Compound, Space group, System, Theory, Result
tetragonal Pd2AuIn, No. 123, -, r2SCAN+SOC, density of states within about 0.2 eV of the Fermi level 0.175 states/eV per atom
trigonal AuAg, No. 164, -, r2SCAN+SOC, density of states within about 0.2 eV of the Fermi level 0.290 states/eV per atom; mean Fermi velocity 12.61 10⁵ m/s
orthorhombic TiPdAg2, No. 59, -, mBEEF, density of states within about 0.2 eV of the Fermi level 0.639 states/eV per atom
TiV2S3Se3, P3m1, -, HSE06+D3(BJ), density of states within about 0.2 eV of the Fermi level 0.105 states/eV per atom; spin polarisation near the Fermi level 62.81 %; largest spin moment on one atom 1.287 μB
D022 VNi3, -, -, LDA, density of states within about 0.2 eV of the Fermi level 0.673 states/eV per atom; mean Fermi velocity 2.711 10⁵ m/s
tetragonal TiPt6Pd, No. 123, under biaxial strain of +1% in the (001) plane, GGA-PBEsol, "density of states within about 0.2 eV of the Fermi level 0.932 states/eV per atom; energy relative to the unstrained cell 2.827 meV/atom; mean in-plane stress, positive in tension 2.900 GPa"
trigonal Hf2Ti2CN3, No. 164, using the Hf2Zr2CN3 cell parameters, GGA-PBEsol, density of states within about 0.2 eV of the Fermi level 0.339 states/eV per atom
Hf2ZrSe2Te4, P3m1, +0.8% uniaxial strain along [11-20], r²SCAN, density of states within about 0.2 eV of the Fermi level 0.145 states/eV per atom
tetragonal SrYGa4, No. 119, -, LDA, density of states within about 0.2 eV of the Fermi level 0.593 states/eV per atom
MnGaAl, P42/mmc, -, HSE12s, density of states within about 0.2 eV of the Fermi level 0.377 states/eV per atom; spin polarisation near the Fermi level -7.57 %; largest spin moment on one atom 4.091 μB
hexagonal titanium(II) selenide, No. 194, -, rMS-RPBEl, density of states within about 0.2 eV of the Fermi level 0.541 states/eV per atom; mean Fermi velocity 2.505 10⁵ m/s
tetragonal Hf4PtRh, No. 123, -, LAK, density of states within about 0.2 eV of the Fermi level 0.678 states/eV per atom